First-principles data

Within r2SCAN+U, FFeO4Se in C2/c, No. 15 is found to have a rms displacement at 298 K (O, a) of 0.116 Å, a rms displacement at 298 K (O, b) of 0.103 Å, a rms displacement at 298 K (O, c) of 0.120 Å, a rms displacement at 298 K (F, a) of 0.126 Å, a rms displacement at 298 K (F, b) of 0.120 Å and a rms displacement at 298 K (F, c) of 0.075 Å.
Within r2SCAN with spin–orbit coupling, CrFeV4 in C2/m, No. 12 is found to have an orbital moments (spins along b, Fe) of 0.028 μB and an orbital moments (spins along [0.01 0 1], Fe) of 0.029 μB.
Within r2SCAN with spin–orbit coupling, CaF6KMo in P-31c, No. 163 is found to have a magnetic anisotropy constant of 0.72 MJ/m³, a magnetic anisotropy energy of 0.71 meV per magnetic atom, a magnetic anisotropy field of 8.2 T, a magnetic hardness parameter of 4.30 and a bound on the energy product of 10 kJ/m³.
Within r2SCAN with HSE06 band edges, W replacing Ta (W_Ta) in O8RhSr4Ta in Cmmm, No. 65 (in the growth regime where the defect forms most readily) is found to have a formation energy with Fermi level at valence band top (charge +1) of -0.94 eV, a formation energy with Fermi level at valence band top (charge 0) of 1.64 eV, a formation energy with Fermi level at valence band top (charge -1) of 4.66 eV and a formation energy with Fermi level at valence band top (charge -3) of 11.93 eV.
Within r2SCAN meta-GGA, the 197Au Mössbauer spectrum of NbNi3Au2 in Cmmm is found to have a quadrupole splitting (Au) of -0.34 mm/s, a field gradient Vzz (Au) of -3.22 ×10²¹ V/m² and a field gradient's asymmetry (Au) of 0.10.
Within r2SCAN meta-GGA, amorphous Fe58B26Zr11Mo5 (remark: a learned potential made the glass; the density missed its lab check) is found to have a mean coordination by solid-angle shells of 11.560 and a mean bond length by solid-angle shells of 2.518 Å.
Within r2SCAN+rVV10, BiPt2Te2 in P6_3/mmc, No. 194 is found to have a field gradient Vzz (Pt) of 7.26 ×10²¹ V/m² and a field gradient's asymmetry (Pt) of 0.00.
Within r2SCAN and r2SCAN+rVV10, Al3AsSe3 in Cm (remark: signs depend on the cell's orientation) is found to have a Pockels coefficient (r21) of 0.34 pm/V, a Pockels coefficient (r62) of 0.27 pm/V and a Pockels coefficient (r33) of -0.24 pm/V.
CaMg14Sn in Amm2 was studied in r2SCAN meta-GGA, where its electrons outside the atoms per formula unit equals 0.45.
The 197Au Mössbauer spectrum of CaPdAuGe2 in I-4m2 was studied in r2SCAN meta-GGA, where its quadrupole splitting (Au) equals 0.39 mm/s, its field gradient Vzz (Au) equals 3.63 ×10²¹ V/m² and its field gradient's asymmetry (Au) equals 0.00.
Within r2SCAN with spin–orbit coupling, Fe2TaGa in Fm-3m is found to have an orbital moments (spins along a, Fe) of 0.049 μB.
Cl6CsNp in P-1, No. 2 was studied in r2SCAN+rVV10, where its site moments (Np) equals 2.15 μB.
BaPt2Zn3 in P6/mmm was studied in r2SCAN meta-GGA, where its field gradient Vzz (Pt) equals -0.67 ×10²¹ V/m² and its field gradient's asymmetry (Pt) equals 0.00.
Within r2SCAN with HSE06 band edges, Mo replacing vanadium (Mo_V) in palmierite-type barium orthovanadate (in the growth regime where the defect forms most readily) is found to have a formation energy with Fermi level at valence band top (charge +1) of -3.83 eV and a formation energy with Fermi level at valence band top (charge 0) of 0.60 eV.
Within r2SCAN meta-GGA, the Co2Si/Si (111) metal-semiconductor junction, with interfacial Zr is found to have an interface energy of 0.12 J/m².
Within r2SCAN+rVV10, HgReO4 in P21/c is found to have a field gradient Vzz (Hg) of -37.1 ×10²¹ V/m², a field gradient's asymmetry (Hg) of 0.17, a quadrupole coupling size (Hg) of 347 MHz, a highest NQR line (Hg) of 174 MHz and a field gradient's asymmetry (Re) of 0.85.
Within r2SCAN meta-GGA, Au2MgZn4 in R-3m, No. 166 is found to have a quadrupole coupling size (Au) of 125 MHz and a highest NQR line (Au) of 62.6 MHz.
AuBi2Sr in Cmcm, No. 63 was studied in r2SCAN+rVV10, where its field gradient Vzz (Au) equals 14.0 ×10²¹ V/m², its field gradient's asymmetry (Au) equals 0.02, its quadrupole coupling size (Au) equals 186 MHz and its highest NQR line (Au) equals 92.8 MHz.
Within r2SCAN meta-GGA, MgIrAs in Pnma is found to have a quadrupole coupling size (Ir) of 287 MHz and a highest NQR line (Ir) of 157 MHz.
Ga2Mg8Ru in C2/m, No. 12 was studied in r2SCAN meta-GGA, where its elastic constant (C55) equals 17.9 GPa and its elastic constant (C25) equals 0.9 GPa.
O12Y6Zr in R-3, No. 148 was studied in r2SCAN meta-GGA, where its theoretical least direct gap equals 0.28 eV.
Within r2SCAN with HSE06's shift, amorphous Ge35Sb32Te33 (at.%) (remark: a learned potential made the glass; this method failed a lab check: Tauc gap, between like materials) is found to have a theoretical Tauc gap of 0.235 eV.
Within r2SCAN meta-GGA, the 197Au Mössbauer spectrum of AgAu4Bi in F-43m is found to have a quadrupole splitting (Au) of -2.52 mm/s, a field gradient Vzz (Au) of -23.8 ×10²¹ V/m² and a field gradient's asymmetry (Au) of 0.00.
Within r2SCAN with HSE06 band edges, Se replacing O (Se_O) in cubic indium oxide (in the growth regime where the defect forms most readily) (remark: further charges may be stable) is found to have a formation energy with Fermi level at valence band top (charge +2) of -0.79 eV and a formation energy with Fermi level at valence band top (charge +1) of 1.04 eV.